First-principles data

## amorphous SiO2 with 4.1 OH per nm², reaction O-H* + Mo(NtBu)2(NMe2)2 → O-Mo(NtBu)2(NMe2)* + HNMe2 (Mo(NtBu)2(NMe2)2 = bis(tert-butylimido)bis(dimethylamido)molybdenum) at a full inhibitor layer of bis(dimethylamino)dimethylsilane (bound by SiMe2(NMe2)2 + H* → SiC4H12N* + C2H7N; 2.1 per nm²), 1.45 nm² cell, gas at 10 Pa
transition-state theory on r2SCAN+rVV10 results
remark: not checked against measurements; from a constrained structure, not a true saddle; one patch of a glass that a learned potential made; the slab has a lower form; with estimated vibrations
log10 of the net rate per site in s⁻¹, ignoring competing reactions (150 °C): -9.1
log10 of the net rate per site in s⁻¹, ignoring competing reactions (250 °C): -8.9
log10 of the net rate per site in s⁻¹, ignoring competing reactions (350 °C): -8.8

## amorphous Al2O3 with 7.2 OH/nm², reaction FC6H4NH2 → C6H5FN* + H* (by N-H scission), 1.11 nm² cell, gas at 10 Pa
transition-state theory on ωB97M-V//r2SCAN+rVV10 results
remark: r2SCAN+rVV10 missed its lab check on sticking probabilities; one patch of a glass that a learned potential made; the product can fall back, so it assumes a further step that takes 1 s; the slab has a lower form; with estimated vibrations
log10 of the net rate per site in s⁻¹, ignoring competing reactions (150 °C): -11.1
log10 of the net rate per site in s⁻¹, ignoring competing reactions (250 °C): -9.8
log10 of the net rate per site in s⁻¹, ignoring competing reactions (350 °C): -10.5
log10 of the net rate per site in s⁻¹, ignoring competing reactions (450 °C): -11.1